A neutral Y vacancy in SrYAgSe3 (P21/m) (24-atom cell, from the pure elements) was studied in r2SCAN, where its defect formation enthalpy ΔHf equals 8.31 eV. Pb substituting for Bi (site 1 of 2) in BiS2 (C2/m) (1 in 12) was studied in PET-OMAD-S+D3(BJ) (machine-learned potential), where its substitution energy equals 0.11 eV.